PET-OMAD-S (machine-learned potential) predicts that AuAgMg2Sb2 [P-4m2] has a polycrystalline transverse sound velocity of 1.578 km/s and a Debye temperature from elastic constants of 187.6 K.
PBEsol gives CuAu-ordered AlGaAs2 (uniaxial strain ∥ [001]: -2.4%) a polycrystalline transverse sound velocity of 3.012 km/s and a Debye temperature from elastic constants of 352.8 K.